Calculated properties

Within r2SCAN, a neutral O monovacancy in orthorhombic CsNaTiO3 (Cmcm) (O-rich) is found to have a formation energy of 6.1 eV.
Within r2SCAN+U, triclinic CuCd2(PO4)2 (P-1) is found to have a K_0 of 83 GPa.
A (131)-oriented surface of orthorhombic KHo2CuSe4 (Cmcm) was studied in r2SCAN+rVV10, where its E_surf equals 0.7 J m⁻².
A (100)-oriented surface of triclinic In7VSe20 (P1) was studied in r2SCAN+rVV10, where its E_surf equals 0.2 J m⁻².
Within r2SCAN, orthorhombic ZrMoAl (Amm2) is found to have a mean atomic volume of 18 Å³/atom.
monoclinic Sn2AsTe4 (C2/m) was studied in r2SCAN+rVV10, where its mass per unit volume equals 6.28 g/cc, its ΔE vs. competing phases equals 70 meV/atom, its cohesive energy E_c equals 2.96 eV atom⁻¹ and its N(E_F) equals 0.34 per eV per atom.
Within r2SCAN, the (213) surface of WPd3 (I4/mmm) is found to have an E_surf of 2.2 J m⁻².
cubic AlTi3N4 (Pm-3m) was studied in r2SCAN, where its total magnetic moment per atom equals 0.0 μB per atom.
Within PBEsol, a (100)-oriented surface of cubic Ti3SbH (Pm-3m) is found to have an E_surf of 1.6 J m⁻².
Within r2SCAN, Ti15ReS32 (Cm) is found to have a K_0 of 51 GPa.
LaAgSb2 (P4/nmm) was studied in r2SCAN+rVV10, where its mass per unit volume equals 7.71 g/cc, its ΔE vs. competing phases equals -63 meV/atom, its cohesive energy E_c equals 4.11 eV atom⁻¹ and its N(E_F) equals 0.17 per eV per atom.
Within G0W0 from r2SCAN, NbSiO4 (I41/amd) (start: r²SCAN) is found to have a r2SCAN+G0W0 band gap of 2.39 eV, a smallest direct QP gap between same-spin bands from single-shot GW on r2SCAN of 2.72 eV, a splitting between majority- and minority-spin conduction band minima in r²SCAN-based G0W0 of 0.00 eV and a spin splitting ΔE_VBM (G₀W₀/r²SCAN) of 0.00 eV.
orthorhombic ZnBe2S3 (Fdd2) was studied in r2SCAN+rVV10, where its modulus of rigidity equals 55 GPa and its Young's modulus equals 138 GPa.
orthorhombic BaLaCuSe3 (Pnma) was studied in HSE06, where its calculated electronic band gap equals 1.7 eV.
A neutral Se monovacancy in rhombohedral HgIn4As4Se (R3m) (Se-rich) was studied in r2SCAN+rVV10, where its formation energy equals 1.9 eV.
The (011) surface of ScTi2N2 (Immm) was studied in r2SCAN+rVV10, where its E_surf equals 2.5 J m⁻².
monoclinic Gd2ZrO5 (C2/c) was studied in r2SCAN, where its total magnetic moment per atom equals 0.0 μB per atom.
Gd3MoO7 (P212121) was studied in r2SCAN+U, where its calculated min. direct gap equals 1.80 eV.
olivine-type BeAl2O4 was studied in r2SCAN, where its clamped-ion permittivity ε_∞ computed with the r2SCAN functional equals 2.99.
Within r2SCAN+rVV10, orthorhombic Rb2Ag2SnSe4 (C222) is found to have a mass per unit volume of 5.00 g/cc, a ΔE vs. competing phases of 68 meV/atom and a cohesive energy E_c of 3.18 eV atom⁻¹.
Within r2SCAN, hexagonal NdIr3B2 (P6/mmm) is found to have a mean atomic volume of 14 Å³/atom.
Within the study of doping limits (r2SCAN+rVV10, against HSE06's band edges), orthorhombic BaAg2SiTe4 (I222) is found to have an n-type Fermi-level pinning position below the conduction band edge of 0.57 eV.
orthorhombic Ca3Bi2O (Cmcm) was studied in r2SCAN+rVV10, where its modulus of rigidity equals 26 GPa and its Young's modulus equals 66 GPa.
Within r2SCAN+rVV10, rhombohedral GaAlAsP (R3m) is found to have a heat of formation of -0.5 eV atom⁻¹.
Within HSE06, CaW2O6 (Pnma) is found to have a calculated electronic band gap of 0.0 eV.
orthorhombic ScMg5 (Cmmm) was studied in r2SCAN, where its average energy of a set of vacancies equals 1.00 eV.
Within r2SCANh, Ba12Sr4Ti15SnO48 (R3m) is found to have a total magnetic moment per atom of 0.0 μB per atom.
ZrTe3 (P21/m) was studied in r2SCAN+rVV10, where its exfoliation energy per unit area equals 23.9 meV Å⁻².
monoclinic ZrVO4 (P2/c) was studied in HSE06, where its calculated min. direct gap equals 2.60 eV.
Within the study of a molecule's splitting in DFT (r2SCAN, on a path from the gas that only a learned potential relaxed), a (11-3)-oriented surface of monoclinic TmPt3Si2 (C2/m) (remark: on (11−3)) is found to have an activation barrier E_a for dissociative adsorption of H2S(g) calculated with the r2SCAN functional of 0.00 eV.
rhombohedral Sm3BiO6 (R-3) was studied in r2SCAN, where its modulus of rigidity equals 50 GPa and its Young's modulus equals 135 GPa.
Within r2SCAN, the (021) surface of LaSbS3 (P21/c) is found to have an E_surf of 0.3 J m⁻².